Crystal & Space group & Case & Functional & Result & lab value \\
\hline
Au₃Ti₈N₆ & R-3m & spin-restricted & r2SCAN & volume per atom 11.8 Å^3/atom & - \\
Si(HPO₄)₂ & P1 & - & r²SCAN+rVV10 & shear modulus G 35 GPa; Young's modulus (Y) 82 GPa & - \\
caesium aluminate (CsAlO₂) & Fd-3m & - & r2SCAN & calculated minimum direct band gap 5.37 eV & - \\
KSc₁₂Te₁₅ & P-62m & - & r²SCAN+rVV10 & shear modulus G 17 GPa; Young's modulus (Y) 42 GPa & - \\
bromellite (beryllium monoxide) & - & - & r²SCAN+U & B_0 225 GPa & bulk modulus 222.83 GPa (wurtzite, 298 K, isothermal, Hill average of single-crystal elastic constants, ultrasonic pulse) \\
Co₃Al₂Ge₄ & P-3m1 & (0001) surface plane, slab: large & learned potential, on a structure that it relaxed and DFT didn't & HCOO adsorption energy from a machine learning potential (structure relaxed with that potential, not DFT) -0.76 eV & - \\
CsPt₂Cd₃ & P6/mmm & - & r2SCAN & volume per atom 25.4 Å^3/atom & - \\
KNiIn4 & Cmcm & - & r2SCAN & total magnetic moment per atom 0.00 μ_B/atom & - \\